Simulation summary

[r2SCAN] AlPdRh2 (P4/mmm, no. 123), on the lattice of Rh2CuAl: frequency of the lowest Γ-point optical mode (negative values denote imaginary frequencies) = 54.70 1/cm
[r2SCAN+D3(BJ)] BiMgBaF (P4/nmm, no. 129), -2% biaxial strain in the (001) plane: E_strained − E_unstrained = 4.830 meV atom⁻¹, avg. in-plane stress (+ = tension) = -1.502 GPa
[r2SCAN] rutile iridium dioxide: cell parameter a = 4.487 Å, unit cell dimension c = 3.162 Å, D_calc = 11.70 g/cm^3, average nearest-neighbour interatomic distance = 1.959 Å, smallest first-neighbour distance of oxygen = 1.959 Å, longest O bond length in the first coordination shell = 1.994 Å; vs experimental value: a = 4.49, c = 3.14 Å (rutile), density 11.7 g/cm³ (tetragonal, 298 K)
[HISS] ordered Ge0.25Si0.75 (P2/m, no. 10): calculated band gap Eg = 0.98 eV
[HSE12s] In3BP4 (Pmm2): calculated band gap Eg = 1.07 eV
[LDA] SnIn2AgAu2 (P-4m2, no. 115): density of states N(E) averaged over approximately EF ± 0.2 eV = 0.332 states/eV per atom
[HISS] Ta2NbGe6 (C222): calculated band gap Eg = 0.00 eV
[PBEsol] SnTe (tin(II) telluride) (P42/mmc, no. 131) (remark: doubtful): average Fermi velocity = 5.930 10⁵ m/s
[MACE-MPA-0 (machine-learned potential)] Al3PdHf2 (R-3m, no. 166): formation energy per atom = -0.64 eV/atom
[mBJ] InKO2 (P-3m1, no. 164): calculated direct band gap = 4.312 eV
[PBEsol] beta-cristobalite silicon dioxide (I-42d, no. 122), +4.5% biaxial strain in the (100) plane: E_strained − E_unstrained = 17.77 meV atom⁻¹, avg. in-plane stress (+ = tension) = 4.117 GPa
[r2SCAN] CdAuNi2 (P4/mmm, no. 123), +0.5% uniaxial strain along [100]: density of states N(E) averaged over approximately EF ± 0.2 eV = 0.957 states/eV per atom, average Fermi velocity = 2.956 10⁵ m/s, E_strained − E_unstrained = -0.009 meV atom⁻¹, σ_uniaxial (tensile > 0) = 0.360 GPa